A Cl-on-C substitution adjacent to a C-on-Si antisite defect in 4H-SiC (hk configuration, C(h) and Si(k) sites, total magnetic moment 1 μ_B for q = 0 and 0 μ_B for q = -1) was studied in r2SCAN (remark: the same atoms are lower as another defect; depends on the cell's size), where its mass-weighted atomic displacement between the relaxed 0 and -1 charge states equals 1.03 amu^½ Å and its maximum displacement of any atom between the q = 0 and q = -1 geometries equals 0.14 Å.
A Ni-on-Zr substitution in monoclinic ZrO₂ (total magnetic moment 2 μB for q = 0 and 1 μB for q = -1) was studied in r2SCAN (remark: the same atoms are lower as another defect; the spin is unsure), where its mass-weighted atomic displacement between the relaxed 0 and -1 charge states equals 2.34 amu^½ Å and its maximum displacement of any atom between the q = 0 and q = -1 geometries equals 0.16 Å.